First-principles data

| compound | symmetry | theory | density of states N(E) averaged over approximately EF ± 0.2 eV [states/eV per atom] |
|---|---|---|---|
| hexagonal SnWS4 | P-6m2 | r2SCAN+rVV10 | 0.059 |